{"compound": "Bi3 Ga3 In2 P2", "space_group": "R3m", "method": "PET-OMAD-S (machine-learned potential)", "formation energy [eV/atom]": 0.01}
{"compound": "Pd2 Sc1", "space_group": "Fddd", "method": "DFT (PBEsol)", "volume [Å³/atom]": 16.2}